DFT results

BeCaB2O5 in C2 by GW (G₀W₀@r2SCAN) -> calculated band gap Eg 8.6 eV
Ga2ZnIr2OsGe2 in Pnn2 by HSE06 hybrid DFT -> calculated band gap Eg 0.3 eV
WInN2 in P-6m2 by DFT (PBEsol) -> calculated band gap Eg 0.0 eV
AlAsO4 (aluminum arsenate) in P-1 by HSE06 hybrid DFT -> calculated band gap Eg 4.5 eV